Calculated properties

Task: estimate the PBEsol ΔSCF on r2SCAN+rVV10 geometries result for a C atom (bonded to 3 H and B, and to Si of the surface) of intact adsorbed BMe3 on pristine NiSi(010) in the Pnma setting with b as the smallest lattice parameter (coverage 0.89 × 10¹⁴ cm⁻²) (remark: its lab check passed, but had no case like this; the thin slab distorts; the surface is metastable, as it has a lower form).
Answer: C 1s core-level binding energy relative to EF (calibrated against one experimental peak) 284.43 eV

Task: estimate the HSE06 hybrid DFT result for a substitutional Re impurity at the Ga site in zinc blende AsGa (charge-state-specific ground-state geometry).
Answer: relaxation volume ΔV_rel of the +1 charge state, Fermi energy at the valence band edge 1.3 Å^3, relaxation volume for q = +1, EF at the CBM 20.0 Å^3, linear strain dependence of the formation energy under in-plane biaxial tension on (001), defect charge +1, Fermi level pinned at the valence band edge -7 meV/% and rate of change of formation energy with axial tensile strain, stress applied along [110] only, charge +1, electron chemical potential at the valence band maximum -3 meV/%

Task: estimate the r2SCAN-D4/SMD//B3LYP-D4 result for the aqueous cleavage of the Ta-O bond of TaO(OH)2-OTaO(OH)2 (a cluster model of Ta2O5) by water (6 further explicit waters, in pure water, hydrolysis) (remark: this method missed its lab check; includes the metal's uptake of water; the metal may hold too few waters; forms with a further bridge, which can be much lower, were left out).
Answer: ΔGRC relative to isolated reactants (T = 25 °C) -114.4 kJ mol⁻¹, Gibbs free energy of activation for Ta–O bond cleavage at 25 °C relative to the separated reactants -48.1 kJ mol⁻¹ and product-complex free energy at 25 °C, referenced to the free reactants -78.1 kJ mol⁻¹

Task: estimate the PBE0-D3(BJ)/SMD//B3LYP-D4 result for the aqueous reaction of HCl with GeF3-NHGe(OH)3 (a model cluster for the oxidised surface of germanium nitride) that breaks the Ge–N bond (with 3 extra water molecules treated explicitly, 1 mol L⁻¹ preassembled etchant, via an associative pathway) (remark: this method missed its lab check; no saddle was found, so a constrained structure stands in for it).
Answer: G(TS5, Ge–N cleavage) − G(separated reactants) at 25 °C -14.4 kJ mol⁻¹

Task: estimate the result of a mean-field microkinetic model on r2SCAN+rVV10//rev-vdW-DF2 (worse than guessing on published processes) for thermal ALD of CoAl on Al/Co-terminated CoAl(110) from CoH(PF3)4, then Al(C2H5)3 (doses: 10 Pa for 2 s then 100 Pa for 10 s, with 5 s purges) (remark: this model missed its lab check; growth from the precursor alone may be false; the slab's lower magnetic state isn't used; no growth of CoAl, with solid AlF3 favoured; that may be false, as this functional puts deposition too far uphill; the co-reactant alone keeps depositing its own metal).
Answer: net Al loading per cycle at T = 300 °C 0.00 atoms/nm² and net Co loading per cycle at T = 300 °C 0.0073 atoms/nm²

Task: estimate the PBEsol ΔSCF on r2SCAN+rVV10 geometries result for a surface Ti atom (bonded to 5 N, and to O of the adsorbate; 0.1 Å below the adsorbate-free surface's top heavy atom) beside intact adsorbed COS on clean TiN(100) (coverage 0.86 × 10¹⁴ cm⁻²) (remark: its lab check passed, but had no case like this).
Answer: Ti 2p3/2 binding energy shift relative to the substrate peak 0.17 eV

Q: What does HSE06 on r2SCAN geometries give for As on Ga's site at the P core of the Lomer edge dislocation in GaP (F-43m) (Burgers vector 1/2⟨110⟩, line along ⟨110⟩, glide plane (001), core structure: 5/7 ring, one defect per 15.4 Å of line) (remark: the same calculation in r2SCAN missed its lab check in Si; may be much too strong, as the cell's other dislocations add to the shear; the crystal between the cell's cores is strongly sheared)?
A: The defect–dislocation binding energy at midgap EF, q = 0 at the core and q = +1 in the bulk, positive for attraction is 1.08 eV, the dislocation binding energy of the defect with charge +1, positive if attractive is 0.60 eV, the dislocation binding energy of the defect with charge 0, positive if attractive is 1.15 eV and the dislocation binding energy of the defect with charge -1, positive if attractive is 1.99 eV.

Task: estimate the PBEsol + Boltzmann transport with a constant mean free path result for Co2PdSe12Ta4 (C2/m) (crystal structure from r2SCAN, cell edges b, a, c in order of increasing length) (remark: the same calculation in r2SCAN missed its lab check; without dispersion, so weakly bound layers or chains may lie too far apart; its Fermi surface is small, so slight doping could change this greatly; may not be converged; so anisotropic that a polycrystal's value can lie far from the mean; numerically unsure, as it hardly conducts in one direction).
Answer: apparent carrier conc. n_Hall at 295 K (from magnitude of avg. RH) 0.0467 ×10²² cm⁻³

Task: estimate the r2SCAN+rVV10 result for an antiparallel bilayer of H-WTe2 on ZrS2 with its upper layer shifted 1/6 of the cell's long diagonal from AbC CbC stacking (sites lettered from the bottom, anions in capitals, strained to a common lattice, AbC AcA is at 1/3) (remark: not checked against measurements; rough, as the gap is nearly or fully closed).
Answer: energy relative to AbC AcA stacking 53.44 meV per unit cell, spacing of the atomic planes bounding the van der Waals gap 3.575 angstrom and electrostatic potential step Δφ across the slab (vacuum above minus below) 463.5 mV

Q: What does LDA on r2SCAN+rVV10 geometries give for a tetragonal P4mm KNbO3(001) ferroelectric capacitor with Pt(001) electrodes under short-circuit boundary conditions (film: 16 cation layers, terminations: NbO2 (bottom) and KO (top), electrodes: fcc Pt strained to the film, model: abrupt single-domain, polarization: up, spontaneously reversed from down) (remark: the same calculation in HSE06 missed its lab check; a band edge is near the Fermi level in r2SCAN+rVV10, so carriers may spill into the film)?
A: The φBn at the interface where P points from the electrode into the film is -0.08 eV, the n-type SBH (polarization into the interface) is -0.06 eV, the hole Schottky barrier height with polarization pointing away from the interface is 1.60 eV and the p-type Schottky barrier with polarisation pointing towards the interface is 1.59 eV.

Task: estimate the PBEsol on HSE06 geometries result for the Au-Se pair (Au_Si–Se_Si) in Si-I (charge 0, spin 1/2, about Cs symmetry, nucleus: Si with 3 Si at 2.32 to 2.36 Å and 1 Au at 2.37 Å, 2.37 Å from the atom with the most spin, mean of 2 alike) (remark: not a gapped ground state in this method; sensitive to the k-mesh).
Answer: integrated spin magnetization in the atom's Voronoi volume 0.129 electrons

Q: What does LAK on r2SCAN geometries give for an O atom (bonded to 3 In and 1 Zn; 3.18 Å from the defect) at an O vacancy with one H 2.1 Å away (charge -1; as H on metal; the missing O was bonded to 2 Ga and 1 Zn; the metals nearest to the vacant site are Ga at 1.6 Å, Zn at 1.9 Å, Ga at 1.9 Å, Ga at 2.7 Å and Zn at 3.4 Å) in amorphous phase of In-Ga-Zn-O with 2:1:1 cation stoichiometry (remark: such values missed their lab check; a learned potential made the glass; it may ionize in a larger cell; metals trap two of the electrons, and in HSE06 such forms are almost never as stable as charge +1)?
A: The ¹⁷O QCC (C_Q) is -2.64 MHz.

Q: What does RPBE on rescaled r2SCAN geometries give for the V_Hf–C complex in B2Hf (P6/mmm) (C adjacent to 3 B, with B of the host shifted off the regular lattice sites) (remark: not checked against measurements)?
A: The ZPE-uncorrected E_bind(C_i–vacancy) with attraction taken as positive is 1.09 eV and the C–vacancy binding energy (relative to interstitial C, positive for attraction, with r2SCAN ZPE correction) is 1.14 eV.

Q: What does PBEsol (partly with r2SCAN force constants) + T-matrix and Boltzmann transport give for a substitutional Gd impurity at the Ga site in GaInO4Zn (R3m) (chemically ordered cell with 1 × 10²⁰ neutral defects per cm³, at 300 K within the relaxation time approximation) (remark: the same calculation in r2SCAN missed its lab check; the real, disordered material conducts heat much less well)?
A: The cut-off frequency below which phonon modes account for 50% of the lattice heat conduction is 1.3 THz and the phonon mean free path at 50% cumulative thermal conductivity is 220 nm.

Q: What does RPBE//rev-vdW-DF2 give for the reaction Co(cyclo[CCHCHCHCH])(CO)2* → Co(CO)2* + cyclo[CCHCHCHCH]* on Co/Si-terminated CoSi2(110) (remark: this method puts whole depositions too far uphill)?
A: The ΔE_rxn (species adsorbed separately) is 0.00 eV.

Task: estimate the HSE06 hybrid DFT result for polar orthorhombic (Pca21) Hf0.5Zr0.5O2 with C on 3.12% of the anion sites and compensating vacancies on 3.12% of the O sites (stress-free, one quasi-random Hf16Zr16C2O60 cell, single domain, axis 1 the long one and 3 along the polarization as counted from fluorite) (remark: not checked against measurements).
Answer: elastic modulus C44 79 GPa, elastic modulus C55 74 GPa and elastic modulus C66 107 GPa

Q: What does DD-PBE0 on HSE06 geometries give for Y on Al's site next to interstitial O in alpha-Al2O3 (R-3c) (charge +1, spin 1/2, about C1 symmetry, nucleus: O with 4 Al at 1.86 to 2.03 Å, 2.33 Å from the atom with the most spin)?
A: The ¹⁷O isotropic hyperfine coupling constant is -23.2 MHz, the A_dip(¹⁷O) (A∥ = A_iso + 2A_dip) is -16.2 MHz, the ¹⁷O CQ is 1.89 MHz and the integrated spin magnetization in the atom's Voronoi volume is 0.090 electrons.

Q: What does HSE06 hybrid DFT give for interstitial O near the interface of SiO2 on Si(110) (5.7 Å into the amorphous SiO2 from interface 2, bonded to 1 H + 1 O at charge 0, bonded to 1 H + 1 Si at charge -2) (remark: one site in one model; a metastable level; the defect moves or rebonds away from this site; not converged with the cell's size; this method missed its lab check)?
A: The thermodynamic transition level ε(-1/-2) relative to the Si valence band maximum is 0.23 eV, the E_CBM(Si) − ε(-1/-2) is 0.90 eV, the Fermi level above the amorphous SiO2 VBM at which charge states -1 and -2 have equal formation energy is 3.82 eV and the E_CBM(a-SiO2) − ε(-1/-2) is 3.65 eV.

Task: estimate the r2SCAN meta-GGA result for an O atom (bonded to 2 In and 1 Ga; 2.94 Å from the defect) at an O vacancy (charge +2; the missing O was bonded to 1 In and 3 Zn; nearest metals Zn at 1.9 Å, Zn at 2.1 Å, In at 2.5 Å, Zn at 2.6 Å and Zn at 3.1 Å) in amorphous phase of In-Ga-Zn-O with 2:1:3 cation stoichiometry (remark: such values missed their lab check; a learned potential made the glass).
Answer: ¹⁷O QCC (C_Q) 5.41 MHz and asymmetry ηQ of the quadrupole coupling tensor 0.48

Task: estimate the r2SCAN + T-matrix and Boltzmann transport result for a substitutional Au impurity at the Ga site in beta-Ga2O3 (C2/m) (neutral defects on octahedrally coordinated Ga sites at 1×10²⁰ cm⁻³, orientation-averaged) (remark: this method missed its lab check).
Answer: lattice contribution to thermal conductivity at 300 K including boundary scattering with Lb = 20 nm 5.23 W/m-K, lattice contribution to thermal conductivity at 300 K including boundary scattering with Lb = 100 nm 8.02 W/m-K and lattice contribution to thermal conductivity at 300 K including boundary scattering with Lb = 1000 nm 11.9 W/m-K

Q: What does r2SCAN+rVV10 give for t-phase Hf0.5Zr0.5O2 (P42/nmc) with 3.12% Ba (cation-site basis) and 1.56% compensating O vacancies (O-site basis) (in-plane cell vectors of the polar phase's (001) plane scaled by -1% biaxial strain, own orientation of lowest energy, one special quasi-random Zr16Hf15BaO63 cell) (remark: the tetragonal cell is distorted, and is tetragonal only on average)?
A: The average in-plane stress (positive = tensile, negative = compressive) is -2.3 GPa.

Task: estimate the DFT (PBEsol) result for the C-C pair (C_S–C_S) in 2H-S2W (2H phase, experimental lattice parameters, charge state -1, D3h symmetry).
Answer: length of the defect's C-C bond 1.733 angstrom

Q: What does harmonic transition-state theory on rev-vdW-DF2 give for the reaction HCOOH* → HCO* + OH* on Ir(211) precovered with 1.6 hfac per nm² (1.82 nm² cell, hfac: hexafluoroacetylacetonate) (remark: this method missed its lab check on clean surfaces' barriers; the barrier may be too high, as the path starts above the reactants' lowest state; any barrier to entering the layer is left out)?
A: The base-10 logarithm of the reaction probability per incident gas molecule at 300 °C, if not blocked by the layer is -0.7.

Task: estimate the r2SCAN ΔSCF on r2SCAN+rVV10 geometries result for a C atom (bonded to 3 H and C; one of 8 alike) of intact adsorbed Ti(OiPr)4 on hydroxylated (-111) face of monoclinic-phase HfO2 bearing 2.3 terminal and 2.3 bridging OH groups per square nanometer (coverage 0.57 × 10¹⁴ cm⁻²) (remark: its lab check passed, but had no case like this).
Answer: EB(C 1s) (adsorbate-free surface E_vac = 0, calibrated to one experimental line) 289.71 eV

Task: estimate the PBEsol ΔSCF on r2SCAN+rVV10 geometries result for a surface Mo atom (bonded to 2 O and 10 Mo, and to C of the adsorbate; 1.1 Å below the adsorbate-free surface's top heavy atom) beside intact adsorbed CF2 on p(2×1)-O/Mo(110) (0.5 ML, threefold hollow) (coverage 0.89 × 10¹⁴ cm⁻²) (remark: its lab check passed, but had no case like this).
Answer: Mo 3d5/2 core-level binding energy relative to EF (calibrated against one experimental peak) 228.05 eV and Mo 3d5/2 binding energy shift relative to the substrate peak 0.15 eV

Task: estimate the RPBE//r2SCAN+rVV10 result for the reaction H* + H* → H2(g) (recombinative desorption) at two bonded surface atoms (Sc-H and N-H) on otherwise clean GaN(10-10) (1.32 nm² cell) (remark: not checked against measurements).
Answer: reaction energy including product desorption 0.52 eV, E_rxn, adsorbed final state, no desorption 0.40 eV and desorption energy E_des (gaseous product) 0.12 eV

Q: What does r2SCAN ΔSCF on r2SCAN+rVV10 geometries give for a surface Al atom (bonded to 5 Al, and to O and C of the adsorbate; 0.4 Å above the adsorbate-free surface's top heavy atom) beside reacted Mo(CO)6 (split into C6MoO5 (on Al) and O (on Al)) on clean Al(111) surface (coverage 0.91 × 10¹⁴ cm⁻²) (remark: its lab check passed, but had no case like this; other products may be lower)?
A: The Al 2p3/2 core-level binding energy relative to EF (calibrated against one experimental peak) is 72.87 eV, the Al 2p3/2 binding energy shift relative to the substrate peak is 0.22 eV, the Al 2p3/2 BE shift from the substrate line (initial-state part only) is -0.14 eV and the Al 2p3/2 XPS shift due to final-state effects, measured from the substrate's own peak is 0.36 eV.

Q: What does HSE06-D3(BJ) on r2SCAN+rVV10 geometries give for single Ne atom on free-standing 1H-MoS2 (monolayer), two S vacancies, one per face, at the shortest possible distance (remark: r2SCAN+rVV10 missed its lab check on the few such cases measured; bonds of the sheet break open; assumes that the spin changes freely; partly strain, at r2SCAN+rVV10's lattice constant)?
A: The energy difference between the permeation transition state and the physisorbed state is 5.55 eV.

Q: What does r2SCAN-D4//ωB97X-D3(BJ) give for the SiH(CH2)(CH3)2 + CHF3 abstraction channel of the gas-phase SiH(CH3)3 + CF3 reaction?
A: The ΔH of reaction at 298 K is -15.4 kJ mol⁻¹.

Q: What does rev-vdW-DF2 give for the reaction Ta(CH3O)5(NH2)* → Ta(CH3O)4(NH2)* + CH3O* on N-terminated ε-TaN(10-11) (remark: this method puts whole depositions too far uphill; a bond is so stretched that an adsorbate may be little more than its pieces)?
A: The ΔE_rxn (species adsorbed separately) is -2.09 eV.

Q: What does r2SCAN+rVV10//rev-vdW-DF2 give for BH2 adsorbed on a Rh(111) slab already carrying 2.5 Me-amd per nm² (1.57 nm² cell, Me-amd: N,N'-dimethylacetamidinate) (remark: the same calculation in rev-vdW-DF2 missed its lab check on clean surfaces; the slab's lower magnetic state isn't used)?
A: The reaction energy of formation from gaseous BH3 and gaseous H2 is -2.51 eV.

Q: What does r2SCAN meta-GGA give for a substitutional Pb impurity at the Si site in O4SiZr (I4_1/amd) (remark: this charge state isn't settled)?
A: The QTAIM charge of the Pb atom with the defect in the +4 charge state is 2.06 e, the QTAIM charge of the Pb atom with the defect in the +3 charge state is 2.11 e, the QTAIM charge of the Pb atom with the defect in the 0 charge state is 2.13 e, the QTAIM charge of the Pb atom with the defect in the -1 charge state is 1.66 e and the QTAIM charge of the Pb atom with the defect in the -2 charge state is 1.32 e.